Computed values

DFT-HSE06 gives EuCo4P3 (space group P4/mmm) a D(E) averaged from about 0.2 eV below to about 0.2 eV above EF of 0.284 states/eV per atom, a spin polarisation near the Fermi level of 13.85 % and a maximum site-projected spin moment of 6.898 μB.
DFT-r2SCAN gives BiMoBaO6 (space group P312) a D(E) averaged from about 0.2 eV below to about 0.2 eV above EF of 0.298 states/eV per atom.
DFT-PBEsol gives Zn4CdSe3Te2 (space group Cm) ((001) biaxial strain, ε = +0.8%) a CBM effective mass of 0.07 m_0.
DFT-r2SCAN gives La2Pd3PtAgGa3 (space group Cm) (-2% biaxial strain in the (001) plane) (remark: doubtful: it relaxed to a cell whose proportions differ from the given one's by over 8%) a D(E) averaged from about 0.4 eV below to about 0.4 eV above EF of 0.549 states/eV per atom, an E_strained − E_unstrained of 3.144 meV per atom and a mean in-plane stress σ∥ (positive = tensile) of -0.582 GPa.